First-principles data

1. Sc2RhPd (space group Immm, #71): BEEF-vdW electronic DOS in a window of about ±0.4 eV centered on the Fermi energy 0.650 states/eV per atom
2. Ru3CoAl4 (space group P4/mmm, #123), substitutional platinum impurity at the cobalt site (Pt_Co), 1 in 4: optB86b-vdW electronic DOS in a window of about ±0.4 eV centered on the Fermi energy 0.655 states/eV per atom
3. Ta2VFe (space group Pm-3m, #221): DFT-r2SCAN electronic DOS in a window of about ±0.4 eV centered on the Fermi energy 0.720 states/eV per atom
4. HfRhSi (space group Pnma, #62): PET-OMat-S (machine-learned potential) bulk elastic modulus 183 GPa
5. Sr2NiH5 (space group I4mm), neutral Sr interstitial, 32-atom cell: DFT-HSE06 spin polarization near the Fermi level -2.76 %, largest single-site spin moment (m_max) 0.773 Bohr magnetons
6. Zr3GeO8 (space group I-42m), Re substituting for Zr (4-fold site), 8.33% Re: r2SCAN+D3(BJ)-ATM net spin magnetic moment per cell 1 Bohr magnetons
7. Rb2FeSe2O6 (space group R-3m): Hartree-Fock largest single-site spin moment (m_max) 3.789 Bohr magnetons
8. MnGaAl2 (space group I4/mmm, #139), (100) facet, 5.6 Å film: DFT-r2SCAN mean nearest-neighbour distance 2.707 Å, vertical distance between the film's topmost and bottommost nuclei 4.094 Å, closest atom–atom distance 2.686 Å